First-principles data

[transition-state theory on rev-vdW-DF2//r2SCAN+rVV10] Cu2O(100) with a bridging OH density of 5.6 nm⁻², as a model of the native oxide on Cu, reaction O-H* + HfCp2Cl2 → O-Hf(C5H5)2Cl* + HCl (HfCp2Cl2 = dichlorobis(cyclopentadienyl)hafnium), 1.43 nm² slab cell, gas phase at 10 Pa (remark: this method missed its lab check on sticking probabilities): Arrhenius activation energy of the surface reaction starting from the adsorbed state at 250 °C = 0.49 eV, log10 of the rate constant from the adsorbed state in s⁻¹ at 250 °C = 8.1, log kb (base 10, backward reaction, s⁻¹) at 250 °C = 11.1, log10 of the reaction probability at 250 °C = -2.4
[transition-state theory on HSE06-D3(BJ)//r2SCAN+rVV10] non-crystalline Si3N4 with 4.3 surface NH2 and 4.3 surface NH per square nanometer, reaction triazole → C2H2N3* + H* (by N-H scission, opening one of the surface's Si-N bonds; triazole = 1,2,4-triazole), 1.16 nm² slab cell, gas phase at 10 Pa (remark: r2SCAN+rVV10 missed its lab check on sticking probabilities; a lower path may exist; an unconfirmed saddle; its edge-sharing tetrahedra may be unusually reactive; one patch of a glass that a learned potential made; the slab has a lower form; with estimated vibrations): Arrhenius activation energy of the surface reaction starting from the adsorbed state at 250 °C = 0.90 eV, log10 of the rate constant from the adsorbed state in s⁻¹ at 250 °C = 3.7, log kb (base 10, backward reaction, s⁻¹) at 250 °C = 6.1, log10 of the one-way (forward) rate per site in s⁻¹ at 250 °C, with no reverse reaction = 0.8
[transition-state theory on ωB97M-V//r2SCAN+rVV10] methylated amorphous SiO2 (a model of SiOCH), with 2.8 Si-CH3 and 1.4 OH per nm², reaction OH* + aniline → NHPh* + H2O, 1.45 nm² cell, gas at 10 Pa (remark: r2SCAN+rVV10 missed its lab check on sticking probabilities; one patch of a glass that a learned potential made; the slab may have a lower form; with estimated vibrations): Arrhenius activation energy of the surface reaction starting from the adsorbed state at 250 °C = 1.71 eV, log10 of the rate constant from the adsorbed state in s⁻¹ at 250 °C = -4.6, log kb (base 10, backward reaction, s⁻¹) at 250 °C = 2.3, log10 of the reaction probability at 250 °C = -13.8
[transition-state theory on rev-vdW-DF2//r2SCAN+rVV10] amorphous Al2O3 surface bearing 7.2 OH groups per nm², reaction [C6H6N]* + Mo(NtBu)2(NMe2)2 → NMe2* + [C6H6N]Mo(NtBu)2(NMe2) (Mo(NtBu)2(NMe2)2 = bis(tert-butylimido)bis(dimethylamido)molybdenum) at a full inhibitor layer of aniline (bound by aniline + OH* → C6H6N* + H2O; 4.5 per nm²), 1.11 nm² slab cell, gas phase at 10 Pa (remark: not checked against measurements; a higher saddle may lie on the way; a surface atom is drawn up, over an unknown barrier; an inhibitor lifts off the surface, over an unknown barrier; crowded by its periodic images; from a constrained structure, not a true saddle; includes a rearrangement of the surface; one patch of a glass that a learned potential made; the slab has a lower form; the top may be a constrained point on the way into the layer; with estimated vibrations): Arrhenius activation energy of the surface reaction starting from the adsorbed state at 250 °C = 3.10 eV, log10 of the rate constant from the adsorbed state in s⁻¹ at 250 °C = -19.8